Compound	Symmetry	System	Theory	Remark	Result
CoPd3	P4/nmm	-	r2SCAN	-	volume per atom 14.0 Å3/atom
Ca2Zn5Al2	P4/mmm	-	optPBE-vdW	doubtful	electronic density of states near the Fermi level (within about 0.2 eV) 0.474 states/eV per atom
CaCoNi2Ga4	R-3m	-1.5% biaxial strain in the (10-10) plane	MACE-MPA-0 (machine-learned potential)	-	strain energy Es 2.977 meV per atom; average in-plane stress (tensile positive) -2.011 GPa
ordered Cs0.75Na0.25Se	Immm	-	AM05	-	hole effective mass (harmonic mean over directions) 1.138 m0
Fr2TiH6	P-3m1	on the lattice of Fr2HfH6	HSE06	-	calculated band gap 3.02 eV
Ti4VN4	I4/m	-	r2SCAN	-	calculated band gap 0.00 eV
BaCr3O4	Cmmm	-	HSE06	not the ground state	magnetic moment 1.50 Bohr magnetons per atom
Y3AlO6	R3	at 12 GPa	PBEsol	-	total (electronic + ionic) dielectric constant 15.5